DFT results

(101)-oriented alpha-cristobalite SiO$_2$ with 4.9 Q3 Si-OH surface sites per nm², band of the Si-O stretch of OH bonded to Si (mixed with the motion of the slab's own bonds; the lower in wavenumber of 2 such; 2 modes per cell) at the reacting site after the step O-H* + SiMe2(NMe2)2 → O-SiMe2(NMe2)* + HNMe2, 1.6 nm² per periodic cell
functional: r2SCAN+rVV10
remark: the product may have lower forms
mean bond distance of the stretching bonds: 1.629 Å
Cartesian force constant of the bonded pair projected onto the bond axis: 26.2 eV/Å²
band composition (share of the assigned motion): 70 %